Calculated properties

crystal; space group; case; theory; remark; energy of formation [eV]
Hf3V8Mo; Cm; neutral Hf vacancy (next to 3 Hf, 1 Mo and 12 V), 36-atom cell, from the pure elements; HSE06; doubtful: it includes the strain energy of another functional's geometry; 3.40